Simulation summary

InGaZnO4 in a low-density amorphous state at 4.75 g/cm³, O atom (of a hydroxyl; neighbours Zn at 2.03 Å (which has 4 O), Zn at 2.09 Å (4 O), In at 2.15 Å (5 O); H at 0.980 Å; 0.98 Å from the defect) at interstitial H (charge +1; as a hydroxyl; nearest metals Zn at 2.4 Å, In at 2.5 Å, Zn at 2.8 Å, Zn at 2.9 Å and Ga at 3.2 Å) | LAK with a full core hole on r2SCAN geometries (remark: such values missed their lab check; a learned potential made the glass; includes a lasting rearrangement of the glass) | change in oxygen K-edge X-ray absorption onset energy from that of the same atom without the defect 1.80 eV | O K-edge absorption centroid shift relative to the same atom without the defect 0.81 eV
non-crystalline In–Ga–Zn oxide with [In]:[Ga]:[Zn] = 4:1:1, O atom (neighbours Ga at 1.88 Å (which has 4 O), In at 2.10 Å (5 O), In at 2.11 Å (4 O); 2.62 Å from the defect) at an O vacancy (charge 0; the missing O was bonded to 4 In; nearest metals In at 1.7 Å, In at 1.9 Å, In at 2.4 Å, In at 2.7 Å and In at 3.5 Å) | LAK with a full core hole on r2SCAN geometries (remark: such values missed their lab check; a learned potential made the glass) | change in oxygen K-edge X-ray absorption onset energy from that of the same atom without the defect -0.36 eV | O K-edge absorption centroid shift relative to the same atom without the defect -0.35 eV
non-crystalline In–Ga–Zn oxide with [In]:[Ga]:[Zn] = 5:1:3, O atom (neighbours Ga at 1.82 Å (which has 4 O), In at 2.18 Å (6 O), In at 2.21 Å (6 O); 2.76 Å from the defect) at an O vacancy (charge 0; the missing O was bonded to 2 In and 1 Zn; nearest metals In at 1.4 Å, In at 2.1 Å, Zn at 2.2 Å, In at 3.2 Å and Zn at 3.3 Å) | LAK with a full core hole on r2SCAN geometries (remark: such values missed their lab check; a learned potential made the glass) | change in oxygen K-edge X-ray absorption onset energy from that of the same atom without the defect 0.02 eV | O K-edge absorption centroid shift relative to the same atom without the defect -0.14 eV
amorphous In-Ga oxide (In:Ga = 3:1), O atom (neighbours In at 2.08 Å (which has 4 O), In at 2.09 Å (5 O), In at 2.63 Å (6 O); 3.28 Å from the defect) at an O vacancy (charge 0; the missing O was bonded to 3 In and 1 Ga; nearest metals In at 1.9 Å, In at 2.2 Å, In at 2.5 Å, Ga at 3.1 Å and Ga at 3.5 Å) | r2SCAN with half a core hole (remark: such values missed their lab check; a learned potential made the glass; it may ionize in a larger cell; includes a lasting rearrangement of the glass) | change in oxygen K-edge X-ray absorption onset energy from that of the same atom without the defect -1.16 eV | O K-edge absorption centroid shift relative to the same atom without the defect -0.07 eV
amorphous In-Ga-Zn oxide (In:Ga:Zn = 2:1:2), O atom (neighbours In at 2.09 Å (which has 5 O), In at 2.12 Å (4 O), In at 2.23 Å (6 O), In at 2.47 Å (7 O); 2.52 Å from the defect) at an O vacancy (charge 0; the missing O was bonded to 3 In; nearest metals In at 1.8 Å, In at 1.9 Å, In at 2.5 Å, In at 3.2 Å and Zn at 3.5 Å) | r2SCAN with a full core hole (remark: such values missed their lab check; a learned potential made the glass) | change in oxygen K-edge X-ray absorption onset energy from that of the same atom without the defect -0.48 eV | O K-edge absorption centroid shift relative to the same atom without the defect -0.33 eV
non-crystalline In–Ga–Zn oxide with [In]:[Ga]:[Zn] = 5:1:6, O atom (neighbours Zn at 1.95 Å (which has 4 O), Zn at 1.98 Å (4 O), Zn at 1.99 Å (3 O), Zn at 2.00 Å (4 O); 2.34 Å from the defect) at an O vacancy (charge 0; the missing O was bonded to 1 In and 3 Zn; nearest metals In at 1.5 Å, Zn at 1.8 Å, Zn at 1.9 Å, Zn at 2.6 Å and Zn at 3.0 Å) | r2SCAN with a full core hole (remark: such values missed their lab check; a learned potential made the glass) | change in oxygen K-edge X-ray absorption onset energy from that of the same atom without the defect -0.05 eV | O K-edge absorption centroid shift relative to the same atom without the defect -0.40 eV
non-crystalline In–Ga–Zn oxide with [In]:[Ga]:[Zn] = 4:2:3, O atom (of a hydroxyl; neighbours In at 2.22 Å (which has 6 O), In at 2.29 Å (6 O), In at 2.36 Å (7 O); H at 0.971 Å; 0.97 Å from the defect) at interstitial H (charge +1; as a hydroxyl; nearest metals In at 2.7 Å, Ga at 2.7 Å, In at 2.8 Å, In at 2.8 Å and Ga at 3.2 Å) | LAK with a full core hole on r2SCAN geometries (remark: such values missed their lab check; a learned potential made the glass) | change in oxygen K-edge X-ray absorption onset energy from that of the same atom without the defect 2.03 eV | O K-edge absorption centroid shift relative to the same atom without the defect 0.88 eV
non-crystalline In–Ga–Zn oxide with [In]:[Ga]:[Zn] = 1:3:6, O atom (of a hydroxyl; neighbours Ga at 1.99 Å (which has 4 O), Zn at 2.03 Å (4 O), Zn at 2.15 Å (4 O); H at 0.969 Å; 0.97 Å from the defect) at interstitial H (charge +1; as a hydroxyl; nearest metals Ga at 2.4 Å, Zn at 2.4 Å, Zn at 2.6 Å, Ga at 3.2 Å and Zn at 3.4 Å) | r2SCAN with a full core hole (remark: such values missed their lab check; a learned potential made the glass) | change in oxygen K-edge X-ray absorption onset energy from that of the same atom without the defect 1.56 eV | O K-edge absorption centroid shift relative to the same atom without the defect 0.69 eV
non-crystalline In–Ga–Zn oxide with [In]:[Ga]:[Zn] = 1:1:2, O atom (neighbours Zn at 1.94 Å (which has 4 O), In at 2.13 Å (5 O), In at 2.27 Å (4 O), In at 2.38 Å (5 O); 3.78 Å from the defect) at an O vacancy (charge 0; the missing O was bonded to 2 In and 1 Ga; nearest metals In at 2.0 Å, In at 2.4 Å, Ga at 2.6 Å, Zn at 3.1 Å and In at 3.8 Å) | r2SCAN with a full core hole (remark: such values missed their lab check; a learned potential made the glass) | change in oxygen K-edge X-ray absorption onset energy from that of the same atom without the defect 0.04 eV | O K-edge absorption centroid shift relative to the same atom without the defect -0.01 eV
non-crystalline In–Ga–Zn oxide with [In]:[Ga]:[Zn] = 1:3:2, O atom (neighbours Ga at 1.85 Å (which has 4 O), Ga at 1.88 Å (4 O), In at 2.12 Å (5 O); 2.57 Å from the defect) at an O vacancy (charge 0; the missing O was bonded to 1 In, 1 Ga and 1 Zn; nearest metals Zn at 1.5 Å, Ga at 1.6 Å, In at 2.5 Å, Ga at 3.1 Å and Ga at 3.1 Å) | r2SCAN with half a core hole (remark: such values missed their lab check; a learned potential made the glass) | change in oxygen K-edge X-ray absorption onset energy from that of the same atom without the defect -0.57 eV | O K-edge absorption centroid shift relative to the same atom without the defect -0.19 eV
Ga2O3 in the amorphous state, O atom (neighbours Ga at 1.87 Å (which has 3 O), Ga at 1.87 Å (4 O), Ga at 1.94 Å (5 O); 2.42 Å from the defect) at an O vacancy (charge 0; the missing O was bonded to 3 Ga; nearest metals Ga at 1.3 Å, Ga at 1.7 Å, Ga at 3.0 Å, Ga at 3.2 Å and Ga at 3.3 Å) | r2SCAN with a full core hole (remark: such values missed their lab check; a learned potential made the glass; includes a lasting rearrangement of the glass) | change in oxygen K-edge X-ray absorption onset energy from that of the same atom without the defect -0.05 eV | O K-edge absorption centroid shift relative to the same atom without the defect -0.25 eV
non-crystalline In–Ga–Zn oxide with [In]:[Ga]:[Zn] = 3:1:1, O atom (of a hydroxyl; neighbours In at 2.14 Å (which has 6 O), In at 2.34 Å (6 O), In at 2.43 Å (5 O); H at 0.969 Å; 0.97 Å from the defect) at interstitial H (charge +1; as a hydroxyl; nearest metals In at 2.5 Å, In at 2.8 Å, In at 2.9 Å, In at 3.1 Å and In at 3.1 Å) | LAK with a full core hole on r2SCAN geometries (remark: such values missed their lab check; a learned potential made the glass) | change in oxygen K-edge X-ray absorption onset energy from that of the same atom without the defect 2.43 eV | O K-edge absorption centroid shift relative to the same atom without the defect 0.94 eV